DFT results

Formula, Symmetry, Theory, Computed band gap E_g [eV]
Pb3SSe2, P21/m, HSE06, 0.83